HSE06 hybrid DFT gives CoMn2Ge (F-43m, cubic) (at 4 GPa) (remark: doubtful: the run may have ended in a false, metastable or unconverged electronic or spin state) an atomic volume of 13.1 Å^3/atom.